DFT results

formula; symmetry; case; method; remark; substitution energy E_sub [eV]
K2AcBiSe4; P2/m; Sr dopant on an Ac site (Sr_Ac), 1 in 4; r2SCAN; -; 2.23
PuPt2Si2; Cmme; Al substituting for Si (4-fold site), 1 in 12; PET-OMat-S (machine-learned potential); not the ground state; -0.21